DFT results

MoAl₂O₆ (C2) was studied in HSE06, where its computed direct band gap equals 4.31 eV.
Within PBEsol, RbCsTe (P6̄2m) is found to have a computed direct band gap of 1.59 eV and a computed SOC-corrected band gap of 1.46 eV.
InFr₅Te₄ (P4̄2m) was studied in HSE06, where its computed direct band gap equals 2.04 eV.
Ba₂PF (C2/m) was studied in r2SCAN, where its computed direct band gap equals 1.07 eV.